First-principles data

[optB88-vdW//rev-vdW-DF2] elementary step SiHF2* + * → SiHF* + F* on Mo(111) (remark: not checked against measurements): ΔE_rxn (species adsorbed separately) = -0.10 eV
[rev-vdW-DF2] CO2(ads) → CO(ads) + O(ads) on Ru(10-15) at an O precoverage of 8.9 nm⁻², A = 1.35 nm² (remark: not checked against measurements; the layer rearranges into a higher form than its reference, and a lower one may exist; the search may have missed a lower arrangement of the layer): ΔE_rxn (species adsorbed separately) = 0.21 eV